Simulation summary

| Crystal | Symmetry | Method | Remark | Formation energy [eV per atom] |
|---|---|---|---|---|
| Ti6W3Ni2Pd | Immm | HSE06 | - | -0.16 |
| V2CSn MAX phase | - | HSE06 | doubtful: it includes the strain energy of another functional's geometry | -0.43 |
| ZrNbWAl9 | Fmm2, No. 42 | SG4 | doubtful: it includes the strain energy of another functional's geometry | -0.35 |
| ZnInAlO4 | Imma, No. 74 | r2SCAN | - | -2.25 |
| LaPdGaSi | R3m | HSE06 | doubtful: it includes the strain energy of another functional's geometry | -0.93 |
| InAl5As4Bi2 | P3m1 | PET-OMAD-S (machine-learned potential) | - | -0.17 |
| GaB2NAs2 | P3m1, No. 156 | PBEsol+D4+SOC | - | -0.24 |
| MgHg2Zn2O5 | R3m, No. 160 | SevenNet-l3i5 (machine-learned potential) | - | -1.10 |
| Sn3MoS6Se2 | P3m1, No. 156 | optB86b-vdW | doubtful: it includes the strain energy of another functional's geometry | -0.47 |
| Ba3Mg3AsP2H3 | R3, No. 146 | LAK | - | -0.93 |
| Pd2PtSn | P4/mmm, No. 123 | rVV10 | - | -0.44 |
| Pd2Ag3 | R-3m, No. 166 | r²SCAN+rVV10 | - | -0.07 |
| Hf2Pd3PtAu2 | C222, No. 21 | vdW-DF2 | - | -0.71 |
| ordered In0.2Ga0.8Sb | R3m, No. 160 | r2SCAN | - | -0.21 |
| Ca2AuGa3 | Cm, No. 8 | PBEsol | - | -0.65 |
| InGaAlP3 | Pmm2, No. 25 | PBEsol+D3(BJ) | doubtful: it includes the strain energy of another functional's geometry | -0.32 |